First-principles data

rev-vdW-DF2 gives CH3CH(CH3)NCH2 adsorbed on Al/Co-terminated CoAl(110) (remark: this method missed its lab check) an E_ad (negative = bound) of -2.11 eV and a ΔE_f (vs. CH4(g), NH3(g), H2(g)) of 2.06 eV.
PBE0-D3(BJ) on r2SCAN+rVV10 geometries predicts that the reaction Nb-O + H2O → Nb-OH + H-O of one molecule with one Nb-O bond in glassy Nb2O5 (local geometry of one site selected for a low transition state: Nb–O 1.88 Å, Nb–O–Nb 99°, 5 O nearest neighbours at the attacked Nb, 2 Nb at the leaving O) (remark: a learned potential made the glass) has a computed Γ-point band gap of the cell before the molecule is introduced of 4.87 eV.
rev-vdW-DF2 on r2SCAN+rVV10 geometries gives one Re atom on free-standing monolayer h-BN with a four-atom hole (one B and its three neighbours) (remark: not checked against measurements; the path didn't fully converge; leaving the opening costs more) an out-of-plane migration barrier through the layer from the landing site of 0.22 eV.
r2SCAN-D4//ωB97X-D3(BJ) predicts that the gas-phase dissociative electron attachment e⁻ + iPr-amd → CH3CNCH(CH3)2 + NiPr⁻ (parent molecule: the neutral radical of the N,N'-diisopropylacetamidinato ligand) (remark: not checked against measurements) has a thermochemical threshold at 0 K of 3.04 eV.
optB88-vdW//rev-vdW-DF2 predicts that CH3O adsorbed on Al/Ni-terminated NiAl(110) (surface cell area 0.94 nm²) (remark: not checked against measurements; the surface itself rearranges; at best metastable in rev-vdW-DF2; may be far too high, as forms that rebuild the surface were set aside) has an E_f/adsorbate (mean) at 12.8 per nm², gas references CH4, H2O and H2 of 0.55 eV.
HSE06 on r2SCAN geometries predicts that an O atom (bonded to 1 In, 2 Ga and 1 Zn at 1.94 to 2.28 Å) in amorphous In-Ga-Zn oxide (In:Ga:Zn = 1:3:2) (defect-free, quenched sample 4) (remark: such values missed their lab check; a learned potential made the glass) has an electric quadrupole coupling constant C_Q of the O-17 nucleus of -2.26 MHz.
HSE06-D3(BJ)//r2SCAN+rVV10 gives bis(cyclopentadienyl)dihydridomolybdenum adsorbed on a full inhibitor layer of (dimethylamino)trimethylsilane (bound by SiMe3(NMe2) + H* → SiC3H9* + C2H7N; 2.8 per nm²), less one molecule per cell, on a-SiO2 (4.1 OH/nm²) (1.45 nm² supercell) (remark: not checked against measurements; one patch of a glass that a learned potential made; the slab has a lower form) a molecular adsorption energy (negative if bound) of -0.81 eV.
ωB97M-V//ωB97X-D3(BJ) gives the gas-phase dissociation SnCl2(thf)⁻ (in loosely held pieces) → SnCl(thf)⁻ (as loosely held pieces) + Cl (thf: tetrahydrofuran) (remark: not checked against measurements) a reaction energy for dissociation at 0 K of 4.23 eV.
r2SCAN+rVV10 gives the reaction Ru(EtCp)2 → C14H17Ru* + H* (by C-H scission; Ru(EtCp)2 = bis(ethylcyclopentadienyl)ruthenium) at a full inhibitor layer of pivalic acid (bound by tBuCOOH → C5H9O2* + ½ H2; 3.8 per nm²) on bare ruthenium(0001) (1.57 nm² supercell) (remark: an unconfirmed saddle; the inhibitors move aside, over an unknown barrier) a q_Bader of the reacting Ru atom at the transition state of 0.12 e, a q_Bader of the reacting C atom at the transition state of -0.17 e and a q_Bader of the reacting H atom at the transition state of -0.09 e.
r2SCAN+rVV10 gives the reaction Si-N + NH3 → Si-NH2 + H-N of one molecule with one Si-N bond in Si52N56H16 supercell representing Si-rich amorphous SiN:H with 13 at% H (at one 1.78 Å bond picked as typical, with the attacked Si bonded to 3 N and 1 Si, and the leaving N to 3 Si at angles of 116° and 122° to the bond, with the molecule beside it, before it reacts) (remark: the glass is a bond-switching model) a partial charge of the attacked silicon from Bader analysis of 2.29 e, a q_Bader(leaving N) of -2.29 e, a QTAIM charge of the molecule's N atom of -1.25 e and an atoms-in-molecules (AIM) net charge of the transferred hydrogen of 0.41 e.
LC-ωPBE-D3(BJ)/SMD//B3LYP-D4 predicts that Ge–Si bond oxidation in GeH2(SiH3)-SiH3 (SiGe cluster model) by aqueous HOCl (3 extra explicit waters, c(etchant) = 1 mol/L, oxidation in one step) (remark: this method missed its lab check; the change with temperature is unreliable; ωB97M-V's barriers for Ge and SiGe are far above those from measured etch rates) has a log10 k (Eyring, per bond, k in s⁻¹, 80 °C, 1 M etchant) of -6.1.
HSE06 gives an interstitial oxygen atom in cubic GaAs (remark: a lower state may be missing; a further charge may be stable; a charge may not be stable; this method missed its lab check) an upper limit of the stable charge-state range of 0.00 e and a lowest charge state that is stable of -2 e.